DFT results

Within r2SCAN, Rh4PdSi2 [R-3m, #166] is found to have a density ρ of 9.641 g/cm3, a ⟨dNN⟩ of 2.439 Å, a unit-cell parameter a of 4.027 Å, a lattice constant c of 21.12 Å and an average Pd-site bond length (8 nearest neighbors) of 2.643 Å.